Task: estimate the PET-OMat-S (machine-learned potential) result for orthorhombic intermetallic BaCu$_2$Ga$_5$ (Immm).
Answer: isotropic shear modulus μ (Hill approximation) 34.81 GPa, isotropic Young's modulus in the Voigt–Reuss–Hill (VRH) scheme 86.43 GPa, Poisson's ratio ν$_H$ in the Hill approximation 0.241, aggregate compressional wave velocity V$_P$ 3.946 km/s, transverse sound velocity v$_t$ of the polycrystalline aggregate 2.303 km/s and Debye temperature derived from elastic moduli 283.1 K

Task: estimate the PET-MAD-S 1.6 (machine-learned potential) result for tetragonal Ga$_4$NPAs$_2$ (I$\bar{4}$2m).
Answer: isotropic shear modulus μ (Hill approximation) 52.99 GPa, isotropic Young's modulus in the Voigt–Reuss–Hill (VRH) scheme 132.1 GPa, stiffness matrix element C11 135.9 GPa, stiffness matrix element C12 62.28 GPa, stiffness matrix element C13 62.64 GPa and stiffness matrix element C33 134.4 GPa